Simulation summary

r²SCAN+rVV10 predicts that a free-standing (100) film of 6 cation layers cut from polar orthorhombic (Pca21) Hf0.5Zr0.5O2 (polar axis c, Hf and Zr in alternate planes, with 2 NH3 taken up on each face per 26 Å² cell) (remark: not checked against measurements) has an average bond length d<sub>avg</sub> of O coordinated to 3 metal atoms at the surface with negative polarization charge of 2.14 angstrom, a mean atoms-in-molecules (AIM) charge per O atom bonded to 3 cations at the negative (P−) polar face of -1.34 e, a mean distance from OH to its 2 neighboring cations at the surface with negative polarization charge of 2.18 angstrom and a Bader charge averaged over OH species bonded to 2 cations at the surface with negative bound charge of -0.72 e. r²SCAN+rVV10 gives a freestanding ZrO<sub>2</sub> membrane with (111) faces and 5 cation layers, derived from the polar oIII polymorph (Pca2_1) (c as the polar axis, uptake of 4 H<sub>2</sub>O per surface in a 46 Å² cell) (remark: not checked against measurements) an average bond length d<sub>avg</sub> of O coordinated to 3 metal atoms at the surface with negative polarization charge of 2.11 angstrom, a mean atoms-in-molecules (AIM) charge per O atom bonded to 3 cations at the negative (P−) polar face of -1.32 e, an average bond length d<sub>avg</sub> of O coordinated to 4 metal atoms at the surface with negative polarization charge of 2.19 angstrom, a mean atoms-in-molecules (AIM) charge per O atom bonded to 4 cations at the negative (P−) polar face of -1.35 e, an average cation–OH bond length for 1-fold coordinated OH on the negative polar surface of 2.10 angstrom and a mean Bader charge of OH ligands bound to 1 cation on the face at the negative end of the polarization of -0.68 e. r²SCAN+rVV10 gives a vacuum-separated HfO<sub>2</sub> (211) slab containing 5 cation planes and constructed from the antipolar orthorhombic structure (space group Pbca) (4 adsorbed H<sub>2</sub>O per face per 89 Å² surface unit cell, indices based on a 10.0 × 5.2 × 5.0 Å unit cell) (remark: not checked against measurements; sensitive to the arrangement of H) an average metal–oxygen bond distance for O bonded to 3 cations on the side with the higher vacuum level of 2.13 angstrom, a mean atoms-in-molecules (AIM) charge per O atom bonded to 3 cations at the face whose vacuum level lies higher of -1.32 e, an average metal–oxygen bond distance for O bonded to 4 cations on the side with the higher vacuum level of 2.17 angstrom, a mean atoms-in-molecules (AIM) charge per O atom bonded to 4 cations at the face whose vacuum level lies higher of -1.34 e, an average bond length of OH bonded to 1 cation on the surface with the higher vacuum level of 2.09 angstrom and an average Bader charge of OH bonded to 1 cation on the surface with the higher vacuum level of -0.67 e.